First-principles data

At the r2SCAN+rVV10 level, the ligand transfer F* + Hacac → acac* + HF, which hands acac to a top Sc atom (originally bonded to 6 F) on sixfold-coordinated site on ScF3(100) (1.62 nm² cell) shows a bond length of the newly formed O–Sc bond in the product state of 1.96 Å.